First-principles data

- orthorhombic Zr4SiC2 (Cmcm): r2SCAN, with faces that a learned potential relaxed and DFT didn't formation energy of a 5 nm nanoparticle from MLIP-relaxed slabs (no DFT relaxation) -0.592 eV/atom
- MnPt4Zn3 (I4/mmm): r2SCAN, with faces that a learned potential relaxed and DFT didn't formation energy of a 5 nm nanoparticle from MLIP-relaxed slabs (no DFT relaxation) -0.436 eV/atom